First-principles data

## cubic boron monophosphide, uniaxial strain ε = -1% along [110]
PBE+D3(BJ) results
theoretical energy band gap: 1.2 eV
lab value: unstrained BP (F-43m): band gap 2.1 eV (indirect)